Computed values

formula & space group & method & heat of formation [eV atom⁻¹] & expt. \\
\hline
Bi4La3Ca & Pm-3m & r2SCAN+rVV10 & -1.15 & - \\
Mn7AgO12 & Im-3 & r2SCAN+U & -1.81 & - \\
TaYC2 & Pnma & r2SCAN meta-GGA & -0.60 & - \\
HgCN2 & P21/c & r2SCAN+rVV10 & 0.42 & HgCN2 (phase not stated): formation enthalpy = 276 kJ/mol (298 K) \\